Calculations on interstitial N at the coincidence interface of tetragonal MoSi2(110) with bcc Ta(110) (energetically preferred site, coverage of one solute per 1.06 nm², surface cells matched 3:7, misorientation 24.7°, Ta in-plane strains 1.4% and -3.1%) with DFT-r2SCAN (remark: an idealized interface, with no sites tried inside the Ta) yield a shortest N-Ta distance from the solute of 2.00 Å, a Bader charge of the N solute of -1.71 e and a Voronoi volume of the N solute of 10.5 Å³.